Simulation summary

Q: What does HISS give for an O vacancy with added H near the interface of SiO2 on the polar faces of 4H-SiC (3.1 Å into the amorphous SiO2 from interface 1, the Si face, (0001), of 4H-SiC against SiO2) (remark: one site in one model; the passivant doesn't stay bonded at the defect; the same calculation in HSE06 missed its lab check)?
A: The defect level (+3/+1) above EV of 4H-SiC is 0.07 eV.